HSE06 on r²SCAN geometries run on amorphous In-Zn oxide (In:Zn = 1:3), O atom (bonded to 2 In and 2 Zn; 2.65 Å from the defect) at an O vacancy with one H 2.1 Å away (charge -1; as H on metal; the missing O was bonded to 2 In and 2 Zn; the metals nearest to the vacant site are Zn at 1.7 Å, In at 2.0 Å, Zn at 2.3 Å, In at 2.6 Å and Zn at 2.6 Å) (remark: such values missed their lab check; a learned potential made the glass; it may ionize in a larger cell; metals trap two of the electrons, and in HSE06 such forms are almost never as stable as charge +1) finished: C_Q (e²qQ/h) of ¹⁷O = -3.00 MHz